Calculated properties

With HSE06, we obtain for Co_Ti in rutile titanium dioxide [P4₂/mnm, No. 136] (charge +1, spin 1, about C1 symmetry, nucleus: Co with 6 O at 1.81 to 1.92 Å, part of the defect, 1.81 Å from the atom with the most spin) (remark: not checked against measurements; this charge is never the stable one) a quadrupole coupling eQVzz/h of ⁵⁹Co of -45.6 MHz and a field-gradient asymmetry η of 0.77.